Q: What does r2SCAN+D3(BJ) give for ordered In₀.₂₅Ga₀.₇₅Se₀.₇₅S₀.₂₅ (P3m1) (1.5 GPa)?
A: The calculated band gap is 1.08 eV.

Q: What does r2SCAN give for NiTaSi₂ (I4/mmm)?
A: The calculated band gap is 0.00 eV.

Task: estimate the HSE06 result for BiSbSe2I2 (P21/m).
Answer: calculated band gap 1.85 eV

Q: What does PBEsol give for AlNiRu₂ (Fm3̄m) (6 GPa)?
A: The calculated band gap is 0.00 eV.

Task: estimate the LDA result for BiBa₆Na₂SbO₁₂ (R3̄).
Answer: calculated band gap 2.22 eV

Task: estimate the PBEsol+U result for Cu₂S (Cmcm).
Answer: calculated band gap 0.34 eV
When Cu2S (phase not stated) is measured, the band gap is 1.2 eV.

Q: What does PBE give for PtSi₃P₂ (P1)?
A: The calculated band gap is 0.53 eV.

Q: What does PW91+SOC give for ordered CdS₀.₅Se₀.₅ (R3̄m)?
A: The calculated band gap is 0.00 eV.

Task: estimate the GLLB-SC result for AlRbSiO₄ (P6₃) (uniaxial [112̄0] strain of -1.5%).
Answer: calculated band gap 8.55 eV

Task: estimate the PBE result for Zn₃Be₂S₄Se (R3m).
Answer: calculated band gap 1.97 eV

Task: estimate the PBEsol+U result for ZnMg₂O₃ (P3̄m1) ((0001) biaxial strain, ε = +2.4%).
Answer: calculated band gap 3.13 eV

Task: estimate the vdW-DF-cx result for Ti₂PbSrO₆ (P4/mmm) ((001) biaxial strain, ε = -2%).
Answer: calculated band gap 1.88 eV
Experimentally, Pb0.5Sr0.5TiO3 (alloy) has an optical gap of 3.55 eV (film).

Q: What does HSE06@PBE give for MgZnSiO4 (C2/m) (-3% uniaxial strain along [010])?
A: The calculated band gap is 5.39 eV.

Task: estimate the B3LYP result for ordered Sn₀.₅Si₀.₅C (P6₃mc) (-1.5% [0001] uniaxial strain, lateral dimensions fixed).
Answer: calculated band gap 2.61 eV

Q: What does revPBE give for BiAgNCl (R3m) (2 GPa)?
A: The calculated band gap is 0.75 eV.

Q: What does PBE give for L12 FePd₃?
A: The calculated band gap is 0.00 eV.
Measurements on FePd3 (Pm-3m) find a band gap of 0 eV (a metal, no gap).

Task: estimate the LDA result for SnSi₂ (I4̄m2) ((110) biaxial strain, ε = +0.8%) (remark: doubtful: the gap is so narrow that the bands may be crossed or inverted).
Answer: calculated band gap 0.13 eV

Task: estimate the PBE result for VBiO₃ (R3m).
Answer: calculated band gap 0.00 eV

Task: estimate the PBE0 result for GeSi₂O₆ (C222) (+1% [001] uniaxial strain, lateral dimensions fixed).
Answer: calculated band gap 7.34 eV

Q: What does LDA give for ordered W₀.₅Mo₀.₅Se₀.₅Te₁.₅ (P3m1) (2 GPa)?
A: The calculated band gap is 0.31 eV.

Q: What does HSE06 give for BaPbPI (Pmm2) (at 2 GPa)?
A: The calculated band gap is 0.48 eV.

Task: estimate the PBEsol result for ordered Ba₀.₅Sr₀.₅TiO₃ (Fm3̄m).
Answer: calculated band gap 1.71 eV
In the lab, Ba0.5Sr0.5TiO3 (alloy, Pm-3m) shows an optical gap of 3.96 eV (film).

Task: estimate the PBE result for ordered Hf₀.₅Zr₀.₅NbSi₂ (Pmmm) (10 GPa).
Answer: calculated band gap 0.00 eV

Q: What does PBE give for Sn₃HfO₈ (Pmm2) (cell parameters taken from HfZr₃O₈)?
A: The calculated band gap is 1.53 eV.